Computed values

## TlCuSnTe3 (#11)
PBEsol results
D(E) averaged from about 0.4 eV below to about 0.4 eV above E_F: 0.289 states/eV per atom

## MnFe8Pd2Ni (#25)
PBEsol results
remark: doubtful
D(E) averaged from about 0.4 eV below to about 0.4 eV above E_F: 1.121 states/eV per atom
spin polarization around the Fermi energy: -21.52 %
maximum atom-resolved spin moment: 2.655 μB

## CaY3In8 (R3m)
r2SCAN results
D(E) averaged from about 0.4 eV below to about 0.4 eV above E_F: 0.506 states/eV per atom

## TaNb2MoCo8 (#156)
PBEsol+SOC results
D(E) averaged from about 0.4 eV below to about 0.4 eV above E_F: 1.504 states/eV per atom
maximum atom-resolved spin moment: 0.402 μB
largest absolute orbital contribution to an atom's magnetic moment: 0.029 μB

## IrCo2Ni2Si10 (R3m), at 3 GPa
HSE06 results
D(E) averaged from about 0.4 eV below to about 0.4 eV above E_F: 0.166 states/eV per atom

## Ti4VGe3 (#140), -1.2% uniaxial strain along [110]
PBEsol results
D(E) averaged from about 0.4 eV below to about 0.4 eV above E_F: 0.869 states/eV per atom
E(ε) − E(0): 2.117 meV/atom
uniaxial normal stress (compression negative): -3.579 GPa

## AlB2-type vanadium diboride (#191), on the lattice of MnB2
r2SCAN results
D(E) averaged from about 0.4 eV below to about 0.4 eV above E_F: 0.337 states/eV per atom

## Hf3V2Se9Te (#156)
r²SCAN+rVV10 results
D(E) averaged from about 0.4 eV below to about 0.4 eV above E_F: 0.324 states/eV per atom
spin polarization around the Fermi energy: 69.10 %
maximum atom-resolved spin moment: 1.484 μB